{"compound": "Ir8AgAu", "space_group": "P2/m", "method": "HSE03", "DOS near E_F (about ±0.2 eV) [states/eV per atom]": 0.786}